Simulation summary

OSn, free-standing 2D crystal by MS2 => IP 5.76 eV
Hf$_2$S$_3$Se$_3$Sn, free-standing 2D crystal, +1.5% biaxial strain in its plane by DFT (PBE) => IP 6.08 eV
NiO$_2$, free-standing 2D crystal by SCAN => IP 9.08 eV
GeSb$_2$Te$_4$, free-standing 2D crystal by HSE06@PBE (remark: doubtful) => IP 5.17 eV
In$_2$SSe, free-standing 2D crystal by HSE06 hybrid DFT (remark: doubtful) => IP 6.61 eV
AsS$_3$Sb, free-standing 2D crystal by SCAN (remark: doubtful) => IP 5.88 eV
INZr, free-standing 2D crystal by HSE06@PBE => IP 5.53 eV
Sb2SeTe2, sheet by WC (remark: doubtful) => IP 5.57 eV
ZnO, sheet by DFT-LDA => IP 4.30 eV
GaTe, sheet by rSCAN => IP 5.60 eV
MoSSe, sheet, +3.6% uniaxial strain along a shortest lattice vector by DFT (PBE) (remark: doubtful) => IP 5.20 eV
GeSe, free-standing 2D crystal, +4.8% uniaxial strain along a shortest lattice vector, other dimensions held by HSEsol => IP 5.00 eV